Compound  Case  Theory  Remark  Energy referenced to the polar Pca21 structure [meV per formula unit]
monoclinic (P21/c) Hf0.5Zr0.5O2 with Eu on 12.5% of the cation sites and compensating vacancies on 3.12% of the O sites  stress-free, one quasi-random Hf14Zr14Eu4O62 cell  LDA  not checked against measurements  -11.7
P21/c ZrO2 co-doped with 3.12% Y and 3.12% Gd on the cation sublattice, charge-compensated by vacancies on 1.56% of O sites  relaxed lattice parameters and positions (zero stress), one Zr30YGdO63 SQS, no configurational averaging  LDA  not checked against measurements  -26.8